Calculated properties

r2SCAN meta-GGA gives Nb3V8W (space group P3m1) a rigidity modulus of 66.1 GPa, a Young modulus of 179 GPa, a Poisson coefficient of 0.36, a density of 8.13 g/cm³, a K of 208 GPa and an elastic anisotropy index Aᵁ of 0.09.
r2SCAN meta-GGA gives Ba2Sr6Pd (space group Fm-3m) a D(EF) of 0.69 per eV per atom.